Simulation summary

Calculations on GeTeSe4 [P1] with r²SCAN+rVV10 yield a density of 4.91 g/cm³, an energy above competing phases of 29 meV/atom and a cohesive energy of 3.02 eV/atom. Calculations on Nb4P3N [P63/mmc] (no spin) with r²SCAN+rVV10 yield a density of 6.78 g/cm³, a cohesive energy of 6.42 eV/atom and a states at Fermi level of 0.278 per eV per atom. With DFT (r2SCAN), we obtain for the yttrium silicide Y2Si [I4/mmm] a density of 4.50 g/cm³, an energy above competing phases of 83 meV/atom, a cohesive energy of 4.92 eV/atom and a states at Fermi level of 0.69 per eV per atom. Calculations on BaSiBi [P-1] with DFT (r2SCAN) yield a density of 5.79 g/cm³, an energy above competing phases of 190 meV/atom, a cohesive energy of 3.53 eV/atom and a states at Fermi level of 0.25 per eV per atom. Calculations on RbAgSnBi2 intermetallic [I4/mmm] with DFT (r2SCAN) yield a density of 7.20 g/cm³, an energy above competing phases of 121 meV/atom, a cohesive energy of 2.38 eV/atom and a states at Fermi level of 0.43 per eV per atom. Calculations on the indium titanium nitride InTi4N5 [P-3m1] with DFT (r2SCAN) yield a density of 5.55 g/cm³, an energy above competing phases of 50 meV/atom, a cohesive energy of 6.06 eV/atom and a states at Fermi level of 0.24 per eV per atom. With r²SCAN+rVV10, we obtain for Sc3AsSe6 [C2/m] a density of 4.53 g/cm³, an energy above competing phases of 4 meV/atom and a cohesive energy of 4.70 eV/atom. Calculations on the strontium cobalt palladium arsenide SrCoPdAs2 [I-4m2] with DFT (r2SCAN) yield a density of 6.81 g/cm³, an energy above competing phases of 63 meV/atom, a cohesive energy of 3.95 eV/atom and a states at Fermi level of 0.48 per eV per atom. Calculations on Si8C7ONH [P3m1] with DFT (r2SCAN) yield a density of 3.01 g/cm³ and a cohesive energy of 6.16 eV/atom. Calculations on rutile MgF2 with DFT (r2SCAN) yield a density of 3.18 g/cm³, an energy above competing phases of -3803 meV/atom and a cohesive energy of 4.99 eV/atom. When MgF2 (P42/mnm) is measured, the density is 3.18 g/cm³ (Irtran-1) and the cohesive energy is 336.82 kcal/mol, or 4.8686 eV per atom (single crystal, atomization enthalpy at 298.15 K). With r²SCAN+rVV10, we obtain for the copper zinc arsenide Cu2ZnAs2 [I4/mmm] a density of 7.10 g/cm³, an energy above competing phases of 277 meV/atom, a cohesive energy of 3.06 eV/atom and a states at Fermi level of 0.43 per eV per atom. With DFT (r2SCAN), we obtain for the rubidium nickel selenide Rb2NiSe3 [Pnma] a density of 4.31 g/cm³, an energy above competing phases of 4 meV/atom and a cohesive energy of 3.18 eV/atom. Calculations on the potassium thallium bromide KTlBr4 [I41/a] with r²SCAN+rVV10 yield a density of 4.48 g/cm³ and a cohesive energy of 2.60 eV/atom. Calculations on the copper hafnium oxide CuHfO3 [P63cm] with r²SCAN+U yield a density of 8.50 g/cm³ and an energy above competing phases of 92 meV/atom. With DFT (r2SCAN), we obtain for the barium copper indium sulfide Ba2CuInS4 [P21/c] a density of 4.66 g/cm³, an energy above competing phases of 17 meV/atom and a cohesive energy of 4.31 eV/atom. With r²SCAN+rVV10, we obtain for the gold aluminum phosphide Au6AlP3 [P-1] a density of 11.81 g/cm³, an energy above competing phases of 163 meV/atom, a cohesive energy of 3.76 eV/atom and a states at Fermi level of 0.24 per eV per atom. With r²SCAN+rVV10, we obtain for ZnSi2Bi2 [R-3m] a density of 7.09 g/cm³, an energy above competing phases of 232 meV/atom, a cohesive energy of 3.05 eV/atom and a states at Fermi level of 0.24 per eV per atom. With r²SCAN+rVV10, we obtain for YPtTiTe5 [C2/m] a density of 7.17 g/cm³, an energy above competing phases of 62 meV/atom, a cohesive energy of 4.40 eV/atom and a states at Fermi level of 0.17 per eV per atom. Calculations on MgIrAs2Se6 [Pca21] with r²SCAN+rVV10 yield a density of 6.51 g/cm³, an energy above competing phases of 91 meV/atom and a cohesive energy of 3.61 eV/atom. Calculations on CuAgC [R3] with DFT (r2SCAN) yield a density of 7.64 g/cm³, an energy above competing phases of 89 meV/atom, a cohesive energy of 4.70 eV/atom and a states at Fermi level of 0.19 per eV per atom. With DFT (r2SCAN), we obtain for Ba3O2(O2) [Cmcm] a density of 5.91 g/cm³, an energy above competing phases of 61 meV/atom and a cohesive energy of 4.91 eV/atom. Calculations on the zinc aluminum tin arsenide ZnAl2SnAs4 [I-42m] with DFT (r2SCAN) yield a density of 4.65 g/cm³, an energy above competing phases of 6 meV/atom and a cohesive energy of 3.36 eV/atom. Calculations on the scandium ruthenium molybdenum oxide ScRuMoO6 [P21/c] with DFT (r2SCAN) yield a density of 5.66 g/cm³, an energy above competing phases of 79 meV/atom and a cohesive energy of 5.92 eV/atom. With DFT (r2SCAN), we obtain for Cu2NbO4F [P4/nmm] a density of 5.33 g/cm³, an energy above competing phases of 146 meV/atom and a cohesive energy of 5.10 eV/atom. Calculations on K2Ba2SCl4 [P21/m] with DFT (r2SCAN) yield a density of 3.03 g/cm³, an energy above competing phases of 32 meV/atom and a cohesive energy of 4.03 eV/atom. With DFT-PBEsol, we obtain for MgZnAlNbO6 [R3] a density of 5.05 g/cm³ and an energy above competing phases of 75 meV/atom. Calculations on Mg2(CH2O2N)(BO3) [C2] with r²SCAN+rVV10 yield a density of 1.78 g/cm³, an energy above competing phases of 78 meV/atom and a cohesive energy of 5.37 eV/atom. Calculations on BaZnSb2O5 [P-1] with DFT (r2SCAN) yield a density of 5.47 g/cm³, an energy above competing phases of 15 meV/atom and a cohesive energy of 4.43 eV/atom. Calculations on Zn2HfGeO6 [P21/c] with DFT (r2SCAN) yield a density of 6.31 g/cm³ and an energy above competing phases of 50 meV/atom. Calculations on the gallium hafnium oxide GaHf2O4 [Imm2] with DFT (r2SCAN) yield a density of 9.61 g/cm³, an energy above competing phases of 89 meV/atom, a cohesive energy of 7.02 eV/atom and a states at Fermi level of 0.05 per eV per atom. With DFT (r2SCAN), we obtain for Re2Ru3Os2Ir5 [Amm2] a density of 19.86 g/cm³, an energy above competing phases of 63 meV/atom, a cohesive energy of 7.24 eV/atom and a states at Fermi level of 0.81 per eV per atom. With DFT (r2SCAN), we obtain for Eu2Y2Se5 [C2/m] a density of 5.46 g/cm³, an energy above competing phases of 13 meV/atom, a cohesive energy of 5.06 eV/atom and a states at Fermi level of 0.12 per eV per atom.